Computed values

Compound & Symmetry & Case & Functional & Remark & Result \\
\hline
trigonal CsTlSnF$_6$ & P312, no. 149 & - & PBEsol+D3(BJ) & doubtful: it relaxed to a cell whose proportions differ from the given one's by over 8% & volume 20.3 Å³ per atom \\
orthorhombic Cs$_2$PbTe$_2$ & Ibam, no. 72 & (001)-plane biaxial strain: -2.4% & GW (G0W0 from r2SCAN) & - & calculated band-gap energy 2.62 eV \\
rhombohedral InAlS$_3$ & R3c, no. 161 & (0001)-plane biaxial strain: -1% & WC & - & E$_{strain}$ 2.392 meV/atom; half-trace of the in-plane stress tensor (compression negative) -1.939 GPa \\
trigonal PdAuP$_2$ & P$\bar{3}$m1, no. 164 & P = 2 GPa & DFT (PBEsol) & - & single-crystal elastic constant C44 -3.48 GPa \\